Task: estimate the r2SCAN result for YPt3Al5 (Pnma, orthorhombic).
Answer: mean Bader charge (Y) 1.81 e, mean Bader charge (Pt) -3.77 e and mean Bader charge (Al) 1.90 e

Q: What does r2SCAN give for Ag7Sb9O25 (R3m, rhombohedral)?
A: The mean Bader charge (Ag) is 0.67 e, the mean Bader charge (Sb) is 2.99 e and the mean Bader charge (O) is -1.27 e.

Task: estimate the r²SCAN+rVV10 result for C18H12N2NiS2 (P2_1/c, monoclinic).
Answer: mean Bader charge (N) -1.32 e, mean Bader charge (H) 0.06 e, mean Bader charge (Ni) 0.98 e, mean Bader charge (C) 0.08 e and mean Bader charge (S) -0.29 e

Q: What does r²SCAN+rVV10 give for Sr3ZnAl (Cmcm, orthorhombic)?
A: The mean Bader charge (Sr) is 1.10 e, the mean Bader charge (Zn) is -1.43 e and the mean Bader charge (Al) is -1.88 e.

Q: What does r²SCAN+U give for BaNiF6 (R-3m, rhombohedral)?
A: The mean Bader charge (Ba) is 1.79 e, the mean Bader charge (Ni) is 1.89 e and the mean Bader charge (F) is -0.61 e.

Task: estimate the r2SCAN result for Sr2Pt4AgZn3 (P-4m2, tetragonal).
Answer: mean Bader charge (Sr) 1.44 e, mean Bader charge (Pt) -0.98 e, mean Bader charge (Ag) -0.07 e and mean Bader charge (Zn) 0.37 e

Task: estimate the r2SCAN result for Hf4CS5 (C2/m, monoclinic).
Answer: mean Bader charge (Hf) 2.06 e, mean Bader charge (C) -2.28 e and mean Bader charge (S) -1.19 e

Task: estimate the r2SCAN result for Sc4CoGa (C2/c, monoclinic).
Answer: mean Bader charge (Sc) 1.22 e, mean Bader charge (Co) -2.44 e and mean Bader charge (Ga) -2.42 e

Task: estimate the r²SCAN+rVV10 result for C12H17NO4S (P2_1, monoclinic).
Answer: mean Bader charge (C) 0.28 e, mean Bader charge (H) 0.17 e, mean Bader charge (O) -1.27 e, mean Bader charge (N) -1.15 e and mean Bader charge (S) -0.07 e

Task: estimate the r2SCAN result for Y4NSeS2 (P2/m, monoclinic).
Answer: mean Bader charge (Y) 1.74 e, mean Bader charge (N) -2.10 e, mean Bader charge (Se) -1.55 e and mean Bader charge (S) -1.65 e

Q: What does r2SCAN give for AgMnS2 (C2/m)?
A: The mean Bader charge (Ag) is 0.37 e, the mean Bader charge (Mn) is 1.35 e and the mean Bader charge (S) is -0.86 e.

Task: estimate the r2SCAN result for Sc4Ni3Ir (Pmmm).
Answer: mean Bader charge (Sc) 1.52 e, mean Bader charge (Ni) -1.37 e and mean Bader charge (Ir) -1.99 e

Q: What does r2SCAN give for YGa3 (R-3m, rhombohedral)?
A: The mean Bader charge (Y) is 1.56 e and the mean Bader charge (Ga) is -0.52 e.

Task: estimate the r2SCAN result for CrMnIr4Ga2 (P4/mmm, tetragonal).
Answer: mean Bader charge (Cr) 1.11 e, mean Bader charge (Mn) 0.97 e, mean Bader charge (Ir) -0.92 e and mean Bader charge (Ga) 0.80 e

Q: What does r2SCAN give for Zr4SbAsP2 (P-6m2, hexagonal)?
A: The mean Bader charge (Zr) is 1.63 e, the mean Bader charge (Sb) is -1.26 e, the mean Bader charge (As) is -1.49 e and the mean Bader charge (P) is -1.89 e.

Task: estimate the r²SCAN+rVV10 result for Cs2Li2ZrTe4 (C222).
Answer: mean Bader charge (Cs) 0.79 e, mean Bader charge (Li) 0.87 e, mean Bader charge (Zr) 1.68 e and mean Bader charge (Te) -1.25 e